DFT results

We ran DFT (PBE) on GaScAl2O6 (R3) (biaxial ε∥ = +1.6%, (11-20) plane) and found that its average electron effective mass is 0.42 m_e. We ran DFT (r2SCAN) on WRuSi4 (C2/m) (remark: doubtful: it includes the strain energy of another functional's geometry) and found that its ΔEf is -0.2 eV/atom. When RuCoNiSi6 (I4mm) (at 4.5 GPa) is calculated with DFT (PBEsol), the average volume per atom is 13 Å³ per atom. When ordered TiNiGe0.5Si1.5 (Pm) (-2% [100] uniaxial strain) is calculated with DFT (PBE), the average volume per atom is 14 Å³ per atom. We ran PBEsol+D3 on Cd3ZnS3Se (R3m) and found that its directionally averaged hole effective mass (harmonic mean) is 0.302 m_e, its polycrystalline shear modulus in the Voigt-Reuss-Hill approximation is 18.24 GPa, its polycrystalline Young's modulus (Hill) is 50.72 GPa, its elastic stiffness c11 is 105.3 GPa and its elastic stiffness c12 is 62.61 GPa. When ZnTe (P6422) is calculated with DFT (PBEsol), the K0 is 56 GPa. Experiment gives ZnTe (F-43m) a bulk modulus of 50.9 GPa. When In5N2Sb2As (C2) is calculated with DFT (PBEsol), the computed energy band gap is 0.0 eV. When YAlN2 (R-3m) is calculated with DFT (PBE), the K0 is 186 GPa. We ran DFT (PBEsol) on ZrN (P63/mmc) (biaxial ε∥ = +1.6%, (0001) plane) and found that its electronic density of states near the Fermi level (within about 0.2 eV) is 0.255 states/eV per atom, its ΔE vs. the undeformed cell is 10.70 meV per atom and its mean in-plane stress σ∥ (positive = tensile) is 9.196 GPa. We ran DFT (PBEsol) on MgZnSnO4 (Imma) (biaxial ε∥ = +3%, (001) plane) (remark: doubtful) and found that its directionally averaged hole effective mass (harmonic mean) is 1.533 m_e. We ran DFT (PBEsol) on AlB4N3Sb2 (Cm) and found that its computed energy band gap is 0.0 eV. When Li3WBr6 (Fm-3m) is calculated with LAK, the electronic density of states near the Fermi level (within about 0.2 eV) is 0.941 states/eV per atom. When ordered MoS1.5Te0.5 (P3m1) is calculated with rev-vdW-DF2, the length of lattice vector a is 3.257 angstrom, the lattice parameter c is 25.47 angstrom, the density is 5.899 g/cm^3 and the mean nearest-neighbour distance is 2.470 angstrom. We ran DFT (PBEsol) on Sc5Al2P7 (C2/m) (biaxial ε∥ = -1%, (010) plane) and found that its electronic density of states near the Fermi level (within about 0.4 eV) is 0.169 states/eV per atom, its ΔE vs. the undeformed cell is 2.964 meV per atom and its mean in-plane stress σ∥ (positive = tensile) is -2.650 GPa. When Pt3Cd3In2 (Pmm2) (-1% [010] uniaxial strain) is calculated with DFT (PBE), the length of lattice vector a is 4.863 angstrom, the lattice constant b is 6.073 angstrom, the lattice parameter c is 5.119 angstrom, the density is 12.65 g/cm^3, the mean nearest-neighbour distance is 2.857 angstrom and the shortest center-to-vertex distance in the Cd coordination polyhedron is 2.880 angstrom. When NbS2 (P-3m1) (biaxial ε∥ = +2%, (0001) plane) is calculated with optB88-vdW, the lowest q = 0 optical phonon frequency ν_opt (minus sign if imaginary) is 172.8 cm^-1.